compound & space group & case & theory & remark & result \\
\hline
copper & Fm$\bar{3}$m, No. 225 & suspended (111)-oriented film, 1.24 nm in thickness,, 6 atomic planes, ordered array of 9 O adatoms per nm² on the upper surface, at 300 K, current flow in the [1$\bar{2}$1] direction & PBEsol on rescaled r2SCAN geometries & not checked against measurements; functionals differ widely on its moments & Sharvin conductance per unit width 13.4 G₀/nm; conductance per unit cross-section in the ballistic limit 0.841 ×10¹⁵ S/m²; specific ballistic conductance (G/A) divided by its bulk value 0.740; relative conductivity σ/σ$_{bulk}$ (constant-τ approximation, same τ for both) 0.512; ballistic conductance relative to the clean film along the same crystal direction 0.740 \\
gaseous CH3N(CH3)CH2CHNCH3 & - & - & PBE0-D3(BJ) & - & dipole moment (magnitude) 0.95 D; HOMO energy (E$_{HOMO}$) -6.40 eV; calculated HOMO-LUMO gap 6.22 eV; zero-point vibrational energy (ZPVE) 447.1 kJ mol⁻¹; absolute entropy at 298 K and standard pressure 381 J/(mol K) \\
amorphous In-Ga-Zn oxide (In:Ga:Zn = 1:3:2) & - & O atom (bonded to 1 In and 2 Ga; 3.65 Å from the defect) at interstitial H (charge +1; as a hydroxyl; nearest metals Ga at 2.5 Å, Zn at 2.7 Å, In at 2.8 Å, Ga at 3.4 Å and Ga at 3.4 Å) & DFT-r2SCAN & such values missed their lab check; a learned potential made the glass & C_Q (e²qQ/h) of ¹⁷O 6.06 MHz; electric field gradient asymmetry parameter 0.26 \\
reaction Co(EtCp)2* → Co(cyclo[C(CHCH3)CHCHCHCH])(EtCp)* + H* on Co(0001) & - & - & rev-vdW-DF2 & this method puts whole depositions too far uphill & ΔE of reaction with adsorbates at infinite separation -0.74 eV \\
W(110) with a (2×1) array of threefold-coordinated O adatoms at a coverage of 0.5 ML & - & reaction Hf(NMe2)4 → C8H23HfN4* + H* (by C-H scission, on the surface's metal atoms; Hf(NMe2)4 = tetrakis(dimethylamido)hafnium), 1.13 nm² slab cell, gas phase at 10 Pa & transition-state theory on r2SCAN+rVV10 & this method missed its lab check on sticking probabilities; with estimated vibrations & log10 k$_r$ (reverse reaction, k$_r$ in s⁻¹) at 250 °C 10.1; log10 of the reactive sticking probability at 250 °C 0.0 \\
F-terminated amorphous Al$_2$O$_3$ (7.2 F nm⁻²) & - & surface Al atom (bonded to 3 O and F, and to Cl of the adsorbate; 3.0 Å below the adsorbate-free surface's top heavy atom) beside intact adsorbed TiCl4, coverage = 0.90/nm2 & HSE06 ΔSCF on r2SCAN+rVV10 geometries & its lab check passed, but had no case like this; one small patch, and a learned potential made the glass; the surface is metastable, as it has a lower form; partly dissociated, with a bond stretched by over 18%; a bond of the surface opens & Al 2p3/2 core-level shift with respect to the substrate line -0.03 eV \\
quartz (silicon(IV) oxide) & P3$_2$21, No. 154 & (C$_{Si}$–S$_{O}$) defect complex, charge state 0 & DFT-r2SCAN & such values missed their lab check & initial-state O 1s core-level binding energy shift relative to the pristine crystal for an atom 3.7 Å from the defect center -0.03 eV; initial-state O 1s core-level binding energy shift relative to the pristine crystal for an atom 3.9 Å from the defect center 0.00 eV; initial-state O 1s core-level binding energy shift relative to the pristine crystal for an atom 4.0 Å from the defect center 0.14 eV \\
SrZn11 & I41/amd & r2SCAN structure & DFT-PBEsol & - & G/A (ballistic) across (001) 0.278 ×10¹⁵ S/m²; G/A (ballistic) across (100) 0.323 ×10¹⁵ S/m²; G/A (ballistic) across (110) 0.317 ×10¹⁵ S/m²; G/A (ballistic) across (101) 0.305 ×10¹⁵ S/m²; G/A (ballistic) across (111) 0.315 ×10¹⁵ S/m² \\